Computed values

Compound  Symmetry  Case  Method  Remark  γ_surf [J/m2]
TiNbO4  Cmmm  (100) surface, 9.9 Å film  LDA  doubtful: it includes the strain energy of another functional's geometry  1.25
ordered PtS0.5Se0.5Te  P3m1  (11-20) facet, 7.8 Å film  PET-OMat-S (machine-learned potential)  -  0.79
LiCuO2  C2/m  (100) surface, 7.5 Å film  WC  -  0.45
TaTiO4  Cmmm  (010) facet, 3.4 Å film  SevenNet-l3i5 (machine-learned potential)  -  0.78